First-principles data

wurtzite CdSe by PBE+D3(BJ) => calculated minimum direct energy gap 0.621 eV [lab value: band gap = 1.74 eV (α, 298 K)]